{"formula": "YO2", "sg": "I41/amd", "xc": "RPA@r2SCAN", "enthalpy of formation [eV/atom]": -2.68}
{"formula": "trigonal Li2ReCl6", "sg": "P-31m", "xc": "r²SCAN", "remark": "not the ground state; doubtful: it includes the strain energy of another functional's geometry", "enthalpy of formation [eV/atom]": -1.43}
{"formula": "orthorhombic Ca4Mn3Zn", "sg": "Pmm2", "xc": "GGA-PBEsol", "enthalpy of formation [eV/atom]": 0.39}
{"formula": "Cd2SnGeP3As", "sg": "Pm", "xc": "GGA-PBEsol", "enthalpy of formation [eV/atom]": 0.00}
{"formula": "Pb3HgSe2Te2", "sg": "R-3m", "xc": "LAK", "remark": "doubtful: it includes the strain energy of another functional's geometry", "enthalpy of formation [eV/atom]": -0.32}
{"formula": "hexagonal SnMoS2Te2", "sg": "P-6m2", "xc": "PET-OMat-S (machine-learned potential)", "remark": "doubtful: it includes the strain energy of another functional's geometry", "enthalpy of formation [eV/atom]": -0.18}
{"formula": "trigonal Li2Ta2Se3S", "sg": "P3m1", "xc": "LDA", "enthalpy of formation [eV/atom]": -1.18}
{"formula": "tetragonal FePt4Zn", "sg": "P4/mmm", "xc": "SOGGA11", "enthalpy of formation [eV/atom]": -0.31}
{"formula": "LuVPO", "sg": "Pmma", "xc": "r2SCAN+D3(BJ)", "enthalpy of formation [eV/atom]": -1.94}
{"formula": "CoAl6Ge2", "sg": "P-62c", "xc": "r²SCAN", "enthalpy of formation [eV/atom]": 0.07}
{"formula": "monoclinic Rb2Al2As2O", "sg": "C2/m", "xc": "LDA", "enthalpy of formation [eV/atom]": -1.32}
{"formula": "In5MnPt6", "sg": "Immm", "xc": "r²SCAN", "enthalpy of formation [eV/atom]": -0.51}
{"formula": "orthorhombic Cd2GeO4", "sg": "Pbam", "xc": "GGA-PBEsol", "enthalpy of formation [eV/atom]": -1.40}
{"formula": "hexagonal Zr12Al5GaN6", "sg": "P-62m", "xc": "PET-OMat-S (machine-learned potential)", "enthalpy of formation [eV/atom]": -1.14}
{"formula": "Nb5Mo3", "sg": "P4/mmm", "xc": "PET-MAD-S 1.6 (machine-learned potential)", "enthalpy of formation [eV/atom]": -0.09}
{"formula": "monoclinic NbSnSe4", "sg": "C2/m", "xc": "LDA", "remark": "doubtful: it includes the strain energy of another functional's geometry", "enthalpy of formation [eV/atom]": -0.53}